Crystal & Space group & Case & Functional & Remark & Result & experiment \\
\hline
AlAu$_{4}$Cu$_{5}$ (10$\bar{2}$) surface & No. 2 & - & r²SCAN & - & work function 4.94 eV & - \\
LuIrBr & P-3m1 & - & r²SCAN+rVV10 & - & formation energy -1.30 eV/atom & - \\
Na4NpSe5 & I4/m & - & r²SCAN & - & calculated band gap 0.32 eV & - \\
NbW$_{8}$ (01$\bar{1}$2) surface & No. 148 & - & r²SCAN & - & work function 4.09 eV & - \\
ordered Hg$_{0.25}$Zn$_{0.75}$Te & No. 31 & Li at the Zn position (LiZn) & a hydrogen-like model (on r²SCAN+rVV10's band mass) & a hydrogen-like estimate & defect's deepest level, from the nearer band edge 0.05 eV; defect's acceptor level, above the valence-band top 0.05 eV & - \\
CaLiSb (111) surface & No. 216 & - & r²SCAN+rVV10 & perhaps lowered by a distortion & surface energy 0.61 J/m2 & - \\
NaO$_{7}$V$_{3}$ & No. 5 & - & r²SCAN+U & - & formation energy -2.43 eV/atom & - \\
MoS2 & P63/mmc & - & r²SCAN & - & bulk modulus 42 GPa & bulk modulus 53.4 GPa \\